Computed values

In₂Te₃ (Imm2, No. 44) was studied in r²SCANh, where its calculated smallest direct gap equals 1.13 eV. In the lab, In2Te3 (F-43m) shows a smallest direct gap of 1.14 eV (298 K).
Within HSE06+D3, rock salt EuSe is found to have a calculated smallest direct gap of 0.93 eV.
Within vdW-DF2, MoI₂ (Cmce, No. 64) is found to have a calculated smallest direct gap of 1.44 eV.
AgInTe2 (I-42d) (on the r2SCAN+rVV10 structure) was studied in r²SCAN0, where its calculated smallest direct gap equals 1.83 eV. Experimentally, it has a smallest direct gap of 1.12 eV (300 K, absorption).